| Crystal | System | Theory | Remark | out-of-plane IR intensity per cell [km/mol] |
|---|---|---|---|---|
| amorphous SiO2 with 4.1 OH per nm² | band of the wag of CH2 bonded to two C (one mode per cell) at the reacting site before the step O-H* + O-Si(nPr)Cl2* → (O)2Si(nPr)Cl* + HCl (earlier: Si(nPr)Cl3 binds at O-H and loses Cl as HCl), 1.5 nm² cell | r2SCAN+rVV10 | not checked against measurements; one small patch, and a learned potential made the glass | 0.2 |